Calculated properties

crystal & symmetry & functional & theoretical E_gap [eV] \\
\hline
Zn3PbSn2P6 & Fdd2, no. 43 & r2SCAN+rVV10 & 0.8 \\